Computed values

DFT (r2SCAN) gives FeSiY (P4/nmm, No. 129) a V/N of 18 A^3/atom. DFT (PBEsol) gives Ba2LiNi (R3m, No. 160) a V/N of 34 A^3/atom. hybrid DFT (HSE06) gives CrGe4 (Im-3m, No. 229) a V/N of 19 A^3/atom. GFN1-xTB (tight binding) predicts that As4In5P (Imm2, No. 44) has a V/N of 28 A^3/atom. DFT (r2SCAN) gives AuLiTlY (F-43m, No. 216) a V/N of 20 A^3/atom. DFT (r2SCAN) predicts that Nb2GaC (niobium gallium carbide) (R-3m, No. 166) has a V/N of 15 A^3/atom. PET-OMat-S (machine-learned potential) predicts that FeNb2PtSn2 (I-42d, No. 122) (+1.5% isotropic strain within the (100) plane) has a V/N of 20 A^3/atom. MACE-MPA-0 (machine-learned potential) gives C2V3 (R-3c, No. 167) a V/N of 10 A^3/atom.